Simulation summary

crystal & system & functional & remark & result \\
\hline
intermediate complex in the ligand exchange WO2Cl2 + BH3 → WH(O)2Cl + BH2Cl in the gas phase & singlet, whose only reacting bonds are the old W-Cl and the new W-H, off the path & ωB97X-D3(BJ) & - & d(B–Cl) for the bond formed by the reaction 4.24 Å; Mayer bond order (MBO) of the B–Cl bond created during the reaction 0.00 \\
gas-phase abstraction pathway from BCl3 + SiCl3 to BCl2 + SiCl4 & - & ωB97X-D3(BJ) & - & bond length r(B–Cl) (reactant 1, reacting bond) 1.74 Å; B–Cl Mayer bond order in the first reactant (reacting bond) 1.33; B partial charge in the first reactant (Hirshfeld scheme) 0.16 e \\
intermediate complex in the ligand exchange Ti(CH3)Cl3 + BH3 → TiH(CH3)Cl2 + BH2Cl in the gas phase & singlet, with both the old and the new bonds & ωB97X-D3(BJ) & - & d(B–Cl) for the bond formed by the reaction 1.91 Å; Mayer bond order (MBO) of the B–Cl bond created during the reaction 0.85 \\
the reactant complex of the gas-phase protolysis BCl3 + CH3CH(CH3)OH → BCl2OCH(CH3)2 + HCl & singlet & ωB97X-D3(BJ) & - & d(B–Cl) for the bond broken by the reaction 1.82 Å; Mayer bond index of the B-Cl bond that the reaction cleaves 1.18; d(H–O) for the bond broken by the reaction 0.97 Å; Mayer bond index of the H-O bond that the reaction cleaves 0.90; d(B–O) for the bond formed by the reaction 1.59 Å; Mayer bond order (MBO) of the B–O bond created during the reaction 0.73 \\
gaseous BCl2(OMe)⁻ & doublet, anion of: dichloro(methoxy)borane & ωB97X-D3(BJ) & the ion is at best metastable & B–Cl distance (center to ligand) 1.907 Å; B–O distance 1.409 Å; ∠Cl–B–Cl 109 degrees; Cl–B–O angle 113 degrees \\
gaseous BCl2(NEt2) & name: dichloro(diethylamino)borane & ωB97X-D3(BJ) & - & B–Cl distance (center to ligand) 1.772 Å; B–N distance 1.386 Å; ∠Cl–B–Cl 117 degrees; Cl–B–N angle 122 degrees \\
gaseous BCl2(O2CH)⁻ & doublet, anion of: dichloro(formato)borane & ωB97X-D3(BJ) & - & B–Cl distance (center to ligand) 1.869 Å; B–O distance (center to ligand) 1.478 Å; ∠Cl–B–Cl 109 degrees; smallest ∠(Cl–B–O) 113 degrees; largest angle subtended at B by Cl and O 115 degrees; ∠O–B–O 91 degrees \\
gas-phase ligand-exchange reaction BCl3 + AlI3 → BCl2I + AlClI2 & - & ωB97X-D3(BJ) & - & bond length r(B–Cl) (reactant 1, reacting bond) 1.74 Å; B–Cl Mayer bond order in the first reactant (reacting bond) 1.33; B partial charge in the first reactant (Hirshfeld scheme) 0.16 e; R_Al–I (reacting bond in reactant 2) 2.43 Å; Mayer bond order of the second reactant's reacting aluminum–iodine bond 1.29; Hirshfeld (stockholder) charge of aluminum in the second reactant 0.35 e \\
transition state of the gas-phase ligand exchange BCl3 + Al(N(CH3)2)3 → BCl2N(CH3)2 + Al(N(CH3)2)2Cl & singlet path, step 2 of 2 & ωB97X-D3(BJ) & - & d(B–Cl) for the bond broken by the reaction 2.31 Å; Mayer bond index of the B-Cl bond that the reaction cleaves 0.45; d(Al–N) for the bond broken by the reaction 2.04 Å; Mayer bond index of the Al-N bond that the reaction cleaves 0.54; d(B–N) for the bond formed by the reaction 1.52 Å; Mayer bond order (MBO) of the B–N bond created during the reaction 0.98 \\
insertion BCl3(g) + SiH2(g) → BCl2SiH2Cl(g) & - & ωB97X-D3(BJ) & - & bond length r(B–Cl) (reactant 1, reacting bond) 1.74 Å; B–Cl Mayer bond order in the first reactant (reacting bond) 1.33; B partial charge in the first reactant (Hirshfeld scheme) 0.16 e \\
the transition state of the gas-phase protolysis BCl3 + (CH3)2NNH2 → BCl2NHN(CH3)2 + HCl & singlet path & ωB97X-D3(BJ) & - & breaking B–Cl bond length 2.65 Å; B-Cl Mayer bond order (breaking bond) 0.34; breaking H–N bond length 1.19 Å; H-N Mayer bond order (breaking bond) 0.50; incipient B–N bond distance 1.52 Å; MBO of the forming B–N bond 1.02 \\
an intermediate of the gas-phase ligand exchange Al(CH3)2Cl + BH3 → AlH(CH3)2 + BH2Cl & singlet, with both the old and the new bonds & ωB97X-D3(BJ) & - & d(B–Cl) for the bond formed by the reaction 1.99 Å; Mayer bond order (MBO) of the B–Cl bond created during the reaction 0.67 \\
gaseous BCl(OH) & name: chloro(hydroxo)boron & ωB97X-D3(BJ) & - & B–Cl distance 1.745 Å; B–O distance 1.340 Å; Cl–B–O angle 122 degrees \\
the gas-phase silylation BCl3 + SiH2Cl2 → BCl2SiHCl2 + HCl & - & ωB97X-D3(BJ) & - & bond length r(B–Cl) (reactant 1, reacting bond) 1.74 Å; B–Cl Mayer bond order in the first reactant (reacting bond) 1.33; B partial charge in the first reactant (Hirshfeld scheme) 0.16 e; R_H–Si (reacting bond in reactant 2) 1.47 Å; Mayer bond order of the second reactant's reacting hydrogen–silicon bond 0.94 \\
intermediate complex in the ligand exchange BCl3 + BH3 → BHCl2 + BH2Cl in the gas phase & singlet, with both the old and the new bonds & ωB97X-D3(BJ) & - & d(B–Cl) for the bond formed by the reaction 1.92 Å; Mayer bond order (MBO) of the B–Cl bond created during the reaction 0.73 \\
BCl3 + H2O2 → BCl2OOH + HCl (gas-phase protonolysis) & - & ωB97X-D3(BJ) & - & bond length r(B–Cl) (reactant 1, reacting bond) 1.74 Å; B–Cl Mayer bond order in the first reactant (reacting bond) 1.33; B partial charge in the first reactant (Hirshfeld scheme) 0.16 e; R_H–O (reacting bond in reactant 2) 0.97 Å; Mayer bond order of the second reactant's reacting hydrogen–oxygen bond 0.98 \\
gaseous BCl(NMe2)⁻ & singlet, anion of: chloro(dimethylamido)boron & ωB97X-D3(BJ) & - & B–Cl distance 1.960 Å; B–N distance 1.439 Å; Cl–B–N angle 107 degrees \\
BBr3 + HCl → BBr2Cl + HBr (gas-phase protonolysis) & - & ωB97X-D3(BJ) & - & distance between the newly bonded B and Cl atoms in the first product 1.73 Å; Mayer bond order of the new B-Cl bond in the first product 1.36; Hirshfeld charge of B in the first product 0.11 e; length of the newly formed H–Br bond in the second product 1.42 Å; Mayer bond order of the second product's new hydrogen–bromine bond 0.99 \\
gaseous [BCl2(OiPr)]2 & - & PBE0-D3(BJ) & - & d_B-Cl (central atom-ligand bond) 1.808 Å; d_B-O (central atom-ligand bond) 1.513 Å; intrinsic atomic orbital partial charge on the central boron 0.33 e; net atomic charge of the central boron atom by Bader partitioning 2.20 e; separation of the two central atoms 2.187 Å \\
reactant complex of the gas-phase ligand exchange TiCpCl3 + BH3 → TiHCpCl2 + BH2Cl & singlet & ωB97X-D3(BJ) & - & d(B–Cl) for the bond formed by the reaction 2.21 Å; Mayer bond order (MBO) of the B–Cl bond created during the reaction 0.43 \\
the transition state of the gas-phase ligand exchange GeCl4 + BH3 → GeHCl3 + BH2Cl & singlet path & ωB97X-D3(BJ) & - & incipient B–Cl bond distance 1.95 Å; MBO of the forming B–Cl bond 0.78 \\
gaseous BCl2(NCO) & name: dichloro(isocyanato)borane & ωB97X-D3(BJ) & - & B–Cl distance (center to ligand) 1.744 Å; B–N distance 1.413 Å; ∠Cl–B–Cl 119 degrees; smallest ∠(Cl–B–N) 120 degrees; largest angle subtended at B by Cl and N 121 degrees \\
gaseous BCl3(NCMe) & name: (acetonitrile)trichloroboron & ωB97X-D3(BJ) & - & B–Cl distance (center to ligand) 1.821 Å; B–N distance 1.610 Å; ∠Cl–B–Cl 114 degrees; Cl–B–N angle 105 degrees \\
gaseous BCl3(PMe3) & - & PBE0-D3(BJ) & - & d_B-Cl (central atom-ligand bond) 1.838 Å; d_B-P (central atom-ligand bond) 1.958 Å; intrinsic atomic orbital partial charge on the central boron -0.10 e; net atomic charge of the central boron atom by Bader partitioning 1.78 e \\